DFT results

- R-phase bismuth ferrite, +3.6% shear deformation between [0001] and [11$\bar{2}$0]: HSE06 calculated band gap 3.5 eV
- magnesium hydride [Pnma, No. 62]: TPSSh calculated band gap 3.0 eV